DFT results

crystal	space group	case	theory	remark	top optical phonon [cm⁻¹]
AlB2-type HfB₂	P6/mmm	+2.25% equibiaxial strain in (101̄0), other strain components zero	DFT (PBEsol)	without LO-TO splitting	814